Mo2TiS2Se4 [P3m1, no. 156], -3% strain applied along the [1-100] axis | r²SCAN+D3(BJ) | electronic density of states near the Fermi level (within about 0.2 eV) 0.208 states/eV per atom | strain energy per atom 9.841 meV/atom | uniaxial stress (+ tensile, − compressive) -5.085 GPa
AuCuK2Br6 [I4/mmm, no. 139], same cell size and shape as K2CuAuCl6 | r2SCAN | reflectance R at λ = 589 nm 32.07 % | index of refraction n for 589 nm light 1.035 | imaginary part of the refractive index at 589 nm 1.398 | index of refraction n for 193 nm light 2.035 | imaginary part of the refractive index at 193 nm 0.400
Pb3SnMgTe5 [R3m], -3% uniaxial strain along [11-20] | PBEsol | mean atomic volume 31.1 Å³/atom
Ti4Au [Fmmm] | r2SCAN | theoretical density 7.499 g/cm3 | nearest-neighbor distance averaged over all atoms 2.846 angstrom | a-axis lattice constant 4.185 angstrom | lattice parameter b 4.188 angstrom | unit-cell parameter c 19.63 angstrom | mean Ti-site bond distance (CN = 14) 3.051 angstrom
C10H24Cu2N4O8 [P-1, no. 2], at p = 4 GPa | MVS (remark: not the ground state) | total magnetic moment per atom 0.00 Bohr magnetons per atom
CoAuSn [I4/mmm] | PBEsol+DMFT | max. long-lived d moment (PM state) 0.485 μ_B | largest instantaneous d-shell magnetic moment 1.478 μ_B | mass enhancement m*/m 1.703
SrHOBr [C2/m] | PBE0-1/3 | theoretical minimum direct band gap 7.137 eV
Nb6PbO16 [Amm2, no. 38] | HSE06 | mean atomic volume 12.9 Å³/atom
HfNa2Cs2Se4 [C222, no. 21] | r2SCAN | theoretical density 3.977 g/cm3 | nearest-neighbor distance averaged over all atoms 2.880 angstrom | a-axis lattice constant 6.867 angstrom | lattice parameter b 14.42 angstrom | unit-cell parameter c 6.798 angstrom | mean Na-site bond distance (CN = 4) 2.861 angstrom
LuPo [P63/mmc, no. 194] | PBEsol | theoretical band gap 0.00 eV
NiHf2Si2 [C2/m, no. 12] | LDA (remark: doubtful: it includes the strain energy of another functional's geometry) | formation energy from the elements -0.94 eV/atom
Bi2S3 [Pccn, no. 56], +2.4% (001) biaxial strain | revTPSS (remark: doubtful) | harmonic average of the effective mass of holes over crystal directions 1.093 m₀